Computed values

Compound	Space group	System	Theory	Lowest optical phonon at the zone centre (negative if imaginary) [cm⁻¹]
monoclinic GeHf₅N₈	Pm	-	PET-MAD-S 1.6 (machine-learned potential)	58.29
tetragonal GaAlBi₂ intermetallic	P4̄m2	uniaxially strained by +2% along [001]	GGA-PBE	35.63
cubic LaB₆ (lanthanum hexaboride)	Pm3̄m	strained +3% in shear between [110] and [001]	PET-OMat-S (machine-learned potential)	162.3
K3Ta2NbO9	P4/mmm	+6.75% shear strain between [100] and [001]	GGA-PBEsol	-176.8